r2SCAN predicts that Co8VY3 [R-3m] has a calculated band gap of 0.00 eV.
r2SCAN+rVV10 predicts that Tl5Ag4Te4 [C2/m] has a calculated band gap of 0.00 eV.
HSE06 predicts that Ga2Ag2TeSe3 [C2] has a calculated band gap of 1.32 eV.
HSE06 predicts that Y4GaN3 [P63/mmc] has a calculated band gap of 0.00 eV.
QSGW gives BiGaO3 [Pcca] a calculated band gap of 4.55 eV.
HSE06 predicts that Na2SnTeO6 [P21/c] has a calculated band gap of 3.05 eV.
HSE06 predicts that Pb2Bi2Se5 [Pnma] has a calculated band gap of 0.97 eV.
GW (G₀W₀@r2SCAN) gives Au7BiSr20O32 [I-42m] (start: r²SCAN) a calculated band gap of 1.77 eV.
HSE06 gives Sb3AsTe6 [Cm] a calculated band gap of 0.53 eV.
HSE06 predicts that DyK3As2S8 [C2/c] (remark: 4f levels left out) has a calculated band gap of 2.77 eV.
r2SCAN+rVV10 predicts that ScZr2In [P4/mmm] has a calculated band gap of 0.00 eV.
r2SCAN gives Zr3C2Bi [P63/mmc] a calculated band gap of 0.00 eV.
r2SCAN gives CaGa2P2 [P63/mmc] a calculated band gap of 0.45 eV.
r2SCAN predicts that Ag13Mg14 [Pm-3m] has a calculated band gap of 0.00 eV.
HSE06 with spin-orbit coupling predicts that Ga2Sr3N4 [Pnna] has a calculated band gap of 2.81 eV.
r2SCAN predicts that Ir19La5P12 [P-62m] has a calculated band gap of 0.00 eV.